Computed values

formula & symmetry & method & interband ε2 (3 eV) & interband ε2 (5 eV) \\
\hline
Y2Ni5Cu5 & Pmmm & DFT (r2SCAN) & 10 & 5.8 \\
B2 Ce1 Ni1 Ru2 & Cmmm, no. 65 & DFT (r2SCAN) & 18 & 8.9 \\